{"formula": "(100) FePt3Ga surface", "sg": "C2/c", "case": "slab thickness = 6.5 Å", "xc": "HISS", "magnetic moment per atom [μB per atom]": 0.79}
{"formula": "MnCu3Al6", "sg": "P3m1", "case": "(11-20) surface, 6.1 Å film", "xc": "DFT (r2SCAN)", "magnetic moment per atom [μB per atom]": 0.36}
{"formula": "(10-10) FeCo5 surface", "sg": "P-62m", "case": "slab thickness = 3.7 Å", "xc": "hybrid DFT (HSE06)", "remark": "doubtful: the cells may be in different spin or electronic states, so their differences needn't come from the stated change", "magnetic moment per atom [μB per atom]": 2.17}
{"formula": "FeCoSi", "case": "(010) film, ca. 7 Å thick", "xc": "DFT (r2SCAN)", "remark": "doubtful", "magnetic moment per atom [μB per atom]": 1.22}
{"formula": "BaVNiP2", "sg": "I-4m2", "case": "(100) surface, 5.8 Å film", "xc": "DFT (PBEsol)", "magnetic moment per atom [μB per atom]": 0.26}
{"formula": "VNi3", "case": "(10-10) film, around 8 angstroms thick, outermost nickel swapped out for cobalt", "xc": "BEEF-vdW", "remark": "doubtful", "magnetic moment per atom [μB per atom]": 0.10}
{"formula": "(010) Fe6PdNi5 surface", "sg": "Cmmm", "case": "slab thickness = 15.9 Å", "xc": "DFT (PBEsol)", "magnetic moment per atom [μB per atom]": 1.66}
{"formula": "(100) PtNi3 surface", "sg": "I4/mmm", "case": "slab thickness = 9.0 Å", "xc": "HSEsol", "remark": "doubtful: the cells may be in different spin or electronic states, so their differences needn't come from the stated change", "magnetic moment per atom [μB per atom]": 0.79}
{"formula": "cesium silver iron chloride (Cs2AgFeCl6)", "sg": "Fm-3m", "xc": "HSEsol", "remark": "not the ground state", "magnetic moment per atom [μB per atom]": 0.50}
{"formula": "Sc2Ti2Cu8In3Ga", "sg": "I4/mmm", "xc": "DFT (PBEsol)", "magnetic moment per atom [μB per atom]": 0.06}
{"formula": "TmAg2In", "sg": "Fm-3m", "xc": "r²SCAN+SOC", "magnetic moment per atom [μB per atom]": 0.37}
{"formula": "Co2ZnSi", "case": "(110) film, about 11 Å thick (on the ordered crystal's own axes), with Fe for the outermost Co", "xc": "HSEsol", "magnetic moment per atom [μB per atom]": 0.66}
{"formula": "(100) W2Cr surface", "sg": "I4/mmm", "case": "slab thickness = 7.6 Å", "xc": "DFT (r2SCAN)", "magnetic moment per atom [μB per atom]": 0.46}
{"formula": "Rb2NaMnO4", "sg": "P21/m", "xc": "hybrid DFT (HSE06)", "magnetic moment per atom [μB per atom]": 0.25}
{"formula": "Mg2CuF8", "sg": "C2/m", "xc": "r²SCAN0", "magnetic moment per atom [μB per atom]": 0.09}
{"formula": "(100) Cs2CuMnCl6 surface", "sg": "I4/mmm", "case": "slab thickness = 7.2 Å", "xc": "DFT (r2SCAN)", "magnetic moment per atom [μB per atom]": 0.40}